DFT results

Task: estimate the HSE06 result for the (11-20) surface of KIrSe2 (R-3m) (7.7 Å film).
Answer: calculated lowest direct bandgap 1.308 eV

Q: What does PBEsol give for TaNi2Si2 (Fmmm)?
A: The cell volume per atom is 12.6 Å^3/atom.

Q: What does HSE06 give for neutral He in an interstitial position in TiPt6Ga (P4/mmm) (32-atom cell, from the pure elements) (remark: doubtful: it includes the strain energy of another functional's geometry)?
A: The defect formation energy is 4.12 eV.

Task: estimate the r²SCAN result for CaMg5As4 (P-3m1).
Answer: formation energy per atom -0.95 eV atom⁻¹

Task: estimate the HSEsol result for a neutral Zr-on-Nb antisite defect in HfZrNb2S8 (C2/m) (24-atom cell).
Answer: near-Fermi-level density of states (DOS, window half-width ≈ 0.4 eV) 0.249 states/eV per atom

Task: estimate the r²SCAN result for the (101) surface of YCu4Al2 (I4/mmm) (11.9 Å film).
Answer: E_vac − E_F 4.72 eV

Q: What does r2SCAN+D3(BJ) give for a neutral Ta vacancy defect in Ta2ReS5Se (Cm) (36-atom cell)?
A: The near-Fermi-level density of states (DOS, window half-width ≈ 0.4 eV) is 0.429 states/eV per atom.

Task: estimate the r2SCAN+rVV10 result for As substituting for Se (site 3 of 3) in Mg4Zn4S5Se3 (P3m1) (1 in 9).
Answer: calculated largest gap near E_F 1.570 eV and calculated energy separation between the highest filled and lowest empty states 0.000 eV

Q: What does vdW-DF give for Ti4CuAl (P4/mmm)?
A: The near-Fermi-level density of states (DOS, window half-width ≈ 0.4 eV) is 0.936 states/eV per atom.

Task: estimate the PBEsol result for MnAuO3 (P-1) (remark: not the ground state; doubtful: the moment doesn't fit the electron count, so bands are partly filled on this k-mesh).
Answer: maximum atom-resolved spin moment 3.107 Bohr magnetons

Q: What does mBJ give for Pd incorporated on the Te sublattice in beta-tellurium trioxide (1 in 8)?
A: The total spin moment per cell is 2 Bohr magnetons and the maximum atom-resolved spin moment is 0.252 Bohr magnetons.

Q: What does PBEsol give for Sn incorporated on the Sb sublattice in Sr2ScSbO6 (C2/m) (1 in 4)?
A: The ΔE_sub is 1.73 eV.